Simulation summary

Calculations on the (100) surface of In3Ga2Sn2 (space group C2/m) (15.3 Å film) with r2SCAN+SOC (remark: doubtful) yield a work function of 4.05 eV. With DFT-HSE06, we obtain for a (1 0 0) slab of Ni3Rh (space group I4/mmm, tetragonal) (5.3 Å film) (remark: doubtful) a work function of 4.28 eV. With DFT-r2SCAN, we obtain for a (1 1 0) slab of Al3Co2Nb (space group P4/mmm, tetragonal) (8.0 Å film) a work function of 4.56 eV. With DFT-HSE06, we obtain for a (0 1 0) slab of In4BaSb2 (space group C2/m, monoclinic) (7.6 Å film) a work function of 3.70 eV. With rSCAN, we obtain for S substituting for I (2-fold site) in a sheet of PdTeI2 (6.25% S) (remark: doubtful) a work function of 6.11 eV. With DFT-PBEsol, we obtain for a (1 0 1) slab of Ni5Ru4V4 (space group I4/m, tetragonal) (10.4 Å film) a work function of 4.39 eV. With DFT-r2SCAN, we obtain for the (100) surface of MgZr3N4 (space group I4/mmm) (11.3 Å film) a work function of 2.07 eV. Calculations on a (0 1 0) slab of Cu2AgCa2 (space group C2/c, monoclinic) (8.4 Å film) with r2SCAN+D3(BJ) yield a work function of 3.11 eV. With HSE12s, we obtain for a (0 1 0) slab of VWO4 (space group Pmn21, orthorhombic) (9.4 Å film) a work function of 6.03 eV. Calculations on the (001) surface of ScGe2 (space group Cmcm) (3.8 Å film) with DFT-r2SCAN yield a work function of 3.80 eV. Calculations on a (11-20) slab of Sc2SeS (space group P63/mmc, hexagonal) (5.5 Å film) with DFT-r2SCAN yield a work function of 2.91 eV. With DFT (LDA), we obtain for a (0 1 0) slab of Al2Au4Sr3 (space group C2/m, monoclinic) (9.1 Å film) a work function of 2.91 eV. With DFT-r2SCAN, we obtain for a (111) film of TiAl3 (about 9 Å thick, with Pt for the outermost Al) a work function of 4.36 eV. With optB88-vdW, we obtain for a (1 1 0) slab of PdRh2Ru (space group P4/mmm, tetragonal) (7.6 Å film) a work function of 5.05 eV. Calculations on a thin film exposing the (101) face of Cu2Pd3V (about 13 Å thick ({301} on the underlying tetragonal axes)) with HISS yield a work function of 4.42 eV. With DFT (LDA), we obtain for a (0 0 1) slab of NiFeSe4 (space group P21/c, monoclinic) (11.5 Å film) (remark: doubtful) a work function of 4.83 eV. Calculations on a (10-11) slab of Co6Nb5Ta2 (space group R-3m, rhombohedral) (12.6 Å film) with DFT-PBEsol yield a work function of 4.32 eV. With DFT (LDA), we obtain for the (100) surface of CaMgPt2Al (space group I-4m2) (12.3 Å film) a work function of 3.89 eV. Calculations on a thin film exposing the (11-20) face of AlAuTi (about 11 Å thick, with In for the outermost Al) with DFT-r2SCAN yield a work function of 4.51 eV. Calculations on a (11-20) slab of Ga2Cu2ZrY (space group P-6m2, hexagonal) (8.5 Å film) with DFT-PBEsol yield a work function of 4.11 eV. Calculations on a (0 1 0) slab of RuTa5 (space group Cmmm, orthorhombic) (6.8 Å film) with DFT-r2SCAN yield a work function of 4.87 eV. With N12, we obtain for a (1 0 1) slab of Pd2Ti3 (space group P4/mmm, tetragonal) (11.2 Å film) (remark: doubtful) a work function of 3.78 eV. With DFT-r2SCAN, we obtain for a (1 1 1) slab of Ru6Nb2B (space group Fm-3m, cubic) (4.5 Å film) a work function of 4.96 eV. With EV93, we obtain for a (1 1 0) slab of Ru3TaSi2 (space group P4/mmm, tetragonal) (8.2 Å film) a work function of 4.19 eV.